Ti3VMo4Pd4 (I4mm) / vdW-DF2 (remark: doubtful: it includes the strain energy of another functional's geometry) / energy relative to the composition-weighted average of VMoPd and TiMoPd in their P4/nmm forms -1.899 meV per atom